First-principles data

amorphous Ga-Zn-O with Ga:Zn = 5:1, Ga atom (bonded to 4 O; 3.81 Å from the defect) at an O vacancy holding two H (charge 0; as two H on metals; the missing O was bonded to 3 Ga; nearest metals Ga at 1.7 Å, Ga at 1.9 Å, Ga at 2.0 Å, Ga at 3.2 Å and Zn at 3.2 Å) / HSE06 on r2SCAN geometries (remark: such values missed their lab check; a learned potential made the glass; includes a lasting rearrangement of the glass) / quadrupole coupling C_Q of ⁷¹Ga 17.0 MHz